Q: What does r2SCAN+rVV10 give for the reaction SiHCl3(g) → SiHCl2* + Cl* (dissociative adsorption) at neighbouring atoms of two dimers in one row (bare Ge and bare Ge) on otherwise H-passivated Si(001)-2×1 surface (2.36 nm² cell)?
A: The formed Si-Ge bond length in the final state (FS) is 2.38 angstrom and the formed Cl-Ge bond length in the final state (FS) is 2.20 angstrom.

Q: What does rev-vdW-DF2 give for CHCCHCHCC* on Mo(111) (remark: this method missed its lab check)?
A: The formation energy with CH4(g) and H2(g) as reference states is 4.39 eV.

Q: What does r²SCAN give for P on Si's site next to interstitial H in β-Si3N4 (P63/m) (charge -2, atom: Si with 4 N at 1.74 to 1.81 Å and 1 P at 2.23 Å, 2.2 Å from the defect)?
A: The ground-state q_Bader(Si) is 3.03 e and the Si Bader charge variation ΔQ with respect to the perfect lattice is -0.05 e.

Q: What does ωB97M-V//r2SCAN+rVV10 give for the reaction MoO2Cl2 → MoO2Cl2* (in which the surface's O-Si bond parts) at a full inhibitor layer of butanethiol (bound by BuSH → C4H9S* + H*; 0.7 per nm²) on dried amorphous SiO2, with strained, exposed Si and 1.4 free OH per nm² (1.45 nm² cell) (remark: not checked against measurements; an unconfirmed saddle; one patch of a glass that a learned potential made; the slab has a lower form)?
A: The saddle-point energy relative to the isolated reactants is -0.49 eV and the activation energy E_a referenced to the adsorbed state is 0.24 eV.

Q: What does r²SCAN give for an O atom (bonded to 1 In and 3 Zn; 3.72 Å from the defect) at interstitial H (charge -1; as H on metal; nearest metals In at 1.8 Å, Zn at 2.3 Å, In at 2.8 Å, Zn at 3.0 Å and Zn at 3.1 Å) in amorphous indium gallium zinc oxide with an atomic ratio of In:Ga:Zn = 4:2:3 (remark: such values missed their lab check; a learned potential made the glass; usually not the lowest form at this charge)?
A: The oxygen-17 quadrupolar coupling C_Q is -3.53 MHz and the EFG asymmetry parameter η is 0.34.

Task: estimate the r2SCAN+rVV10//rev-vdW-DF2 result for the reaction Al(EtCp)(CH3)2* → Al(EtCp)(CH3)* + CH3* on Al/Ir-terminated IrAl(110) (remark: this method puts whole depositions too far uphill).
Answer: reaction energy for separately adsorbed reactants and products -0.24 eV

Q: What does ωB97M-V//ωB97X-D3(BJ) give for gaseous RhCp(CO)(OH2) (name: aqua(carbonyl)(cyclopentadienyl)rhodium)?
A: The Rh 4d contribution to the orbital occupied by the extra electron in the fragmented anion is 45 %, the C 2p contribution to the orbital occupied by the extra electron in the fragmented anion is 28 %, the Rh 5s contribution to the orbital occupied by the extra electron in the fragmented anion is 17 % and the root-mean-square radius of the orbital occupied by the excess electron in the dissociated anion is 1.9 angstrom.

Q: What does scalar-relativistic PBE0 give for the Si + Cs system (two neutral atoms in free space) (lowest electronic state found, relative to the separate atoms) (remark: not checked against measurements)?
A: The pair interaction energy at an interatomic distance of 1.2 Å is 75.14 eV, the pair interaction energy at an interatomic distance of 1.3 Å is 52.63 eV, the pair interaction energy at an interatomic distance of 1.4 Å is 36.49 eV, the pair interaction energy at an interatomic distance of 1.5 Å is 25.07 eV, the pair interaction energy at an interatomic distance of 1.6 Å is 17.11 eV and the pair interaction energy at an interatomic distance of 1.8 Å is 7.789 eV.